Computed values

SrBNCl2 (P3m1) by a fit to the RPA's screening (on r²SCAN's bands) => range-separation parameter μ 1.29 Å⁻¹
dilithium metasilicate (C222_1) by a fit to the RPA's screening (on r²SCAN's bands) => range-separation parameter μ 1.42 Å⁻¹
magnesium diiodide (P-3m1) by a fit to the RPA's screening (on r²SCAN's bands) => range-separation parameter μ 1.11 Å⁻¹
tetragonal CsPb2Cl5 (I4/mcm) by a fit to the RPA's screening (on r²SCAN's bands) => range-separation parameter μ 1.22 Å⁻¹
Tl2C2O5 (C2/c) by a fit to the RPA's screening (on r²SCAN's bands) => range-separation parameter μ 1.29 Å⁻¹
CsKI2 (Fm-3m) by a fit to the RPA's screening (on r²SCAN's bands) => range-separation parameter μ 1.17 Å⁻¹
Pb2ZnTeO6 (Fm-3m) by a fit to the RPA's screening (on r²SCAN's bands) => range-separation parameter μ 1.41 Å⁻¹
Zn4S3 (P-43m) by a fit to the RPA's screening (on r²SCAN's bands) => range-separation parameter μ 1.25 Å⁻¹
Na4MgGe2Se6 (C2) by a fit to the RPA's screening (on r²SCAN's bands) => range-separation parameter μ 1.16 Å⁻¹
Ca26MgO27 (Fm-3m) by a fit to the RPA's screening (on r²SCAN's bands) => range-separation parameter μ 1.41 Å⁻¹
Cs4ICl3 (Im-3m) by a fit to the RPA's screening (on r²SCAN's bands) => range-separation parameter μ 1.23 Å⁻¹
Cs2CaTe2 (P-3m1) by a fit to the RPA's screening (on r²SCAN's bands) => range-separation parameter μ 1.10 Å⁻¹